According to DFT-r2SCAN, TlTe₂ [I4/mmm] has a magnetization M of 0.00 μB/atom.